When I2 Pb3 Se3 Sn1 in P3m1, trigonal is calculated with r²SCAN with spin-orbit coupling, the valence-band-edge spin splitting calculated with r²SCAN is 33 meV, the r2SCAN Rashba coefficient αR at the valence band maximum is 1.15 eV Å, the single-axis spin fraction at the valence band edge in r²SCAN is 50 %, the r2SCAN overall share of valence-band-edge spins along a single axis is 50 % and the r2SCAN spin splitting at the conduction band minimum is 24 meV.